Task: estimate the PBEsol ΔSCF on r2SCAN+rVV10 geometries result for a C atom (in CH3; bonded to 3 H, and to 3 Mo of the surface; one of 2 alike) of reacted InMe3 (split into CH3In (on Mo) and 2 × CH3 (on Mo)) on bare Mo(110) surface (adsorbate coverage of 0.89 per nm²) (remark: not checked against measurements; other products may be lower).
Answer: work-function-corrected C 1s BE shift (adsorbate-free surface Φ added) relative to C coordinated to 3 H and one In in trimethylindium (TMI) vapor -0.44 eV

Task: estimate the rev-vdW-DF2 result for quartz (silica) (P3_221, trigonal).
Answer: minimum O-O distance 2.637 Å, closest O-Si contact 1.623 Å and minimum Si-Si distance 3.066 Å

Q: What does r2SCAN + Boltzmann transport with a constant relaxation time give for BaIrIn4 (Pmma) (r2SCAN structure, axes b < c < a) (remark: this method missed its lab check on Hall coefficients for a constant mean free path)?
A: The ordinary low-field Hall coefficient R_H for B ∥ a at 295 K (negative for electrons) is 9.60 ×10⁻¹⁰ m³/C, the ordinary Hall effect (OHE) coefficient in a weak b-axis magnetic field at 295 K (negative for electrons) is 16.0 ×10⁻¹⁰ m³/C, the low-field ordinary Hall coefficient R_H at 295 K for B ∥ c is 7.38 ×10⁻¹⁰ m³/C and the ordinary Hall effect (OHE) coefficient averaged over orientations at 295 K (weak field, negative for electrons) is 11.0 ×10⁻¹⁰ m³/C.

Task: estimate the r²SCAN result for an O atom (bonded to 2 In and 1 Ga; 3.24 Å from the defect) at interstitial H (charge +1; as a hydroxyl; nearest metals In at 2.5 Å, Zn at 2.6 Å, In at 2.6 Å, Zn at 2.7 Å and Ga at 2.9 Å) in amorphous InGaZnO4 of low density (5.53 g/cm³) (remark: not checked against measurements; a learned potential made the glass; includes a lasting rearrangement of the glass; without the cell's charged background, about 0.2 eV higher per unit of positive charge; with the core hole its sign may differ).
Answer: initial-state ΔBE(O 1s) vs. the O mean in the defect-free film -0.05 eV and initial-state chemical shift of the O 1s XPS binding energy from the same atom's defect-free value 0.02 eV